A neutral O interstitial in Sc5Ir3 in P63/mcm (32-atom cell, Ir-rich) was studied in TM (remark: doubtful: it includes the strain energy of another functional's geometry), where its formation enthalpy equals -5.8 eV.
Measurements on SiO2 (amorphous, fused silica) find a band gap of 9.0 eV (298 K). SiO₂ in P6₃22 was studied in evGW0@r2SCAN, where its calculated largest spacing between adjacent energy levels near the Fermi level equals 9.057 eV and its calculated energy of the lowest unoccupied state relative to the highest occupied state equals 9.057 eV.
An indium dopant on a hafnium site in BaPbHf₂O₆ in Amm2 (substituted fraction x = 1/6) was studied in r2SCAN meta-GGA, where its unit cell dimension a equals 8.331 Å, its b equals 5.904 Å, its lattice constant c equals 5.939 Å, its ⟨d⟩ from the doped site to its 6 NNs equals 2.153 Å and its per-atom volume change ΔV/V_0 equals 0.997 %.
A neutral scandium-on-tellurium antisite defect in Sc₁₀Ge₃Te₃ in P-62m (32-atom host supercell) was studied in rev-vdW-DF2, where its D(E) averaged from about 0.4 eV below to about 0.4 eV above E_F equals 0.932 states/eV per atom.
Within SevenNet-0 (machine-learned potential), Rb₂KV₃Cl₁₈ in Imm2 is found to have an enthalpy of formation of -1.4 eV per atom.
Within DFT (PBEsol), MgCeSn₂(100) surface in I-42m (8.2-Å-thick slab) is found to have a work function of 4.0 eV.
Within HSE06 hybrid DFT, HfVZrCrN₄ in Pmm2 (remark: doubtful: the cell and its end members may not have kept one structure) is found to have a mixing enthalpy with respect to Pmmm Hf₂ZrCrN₄ and Pmmm V₂ZrCrN₄ of -37.54 meV per atom.
Within DFT (PBEsol), Lu₂Sc₂CS₃ in Cmmm is found to have an enthalpy of formation of -1.7 eV per atom.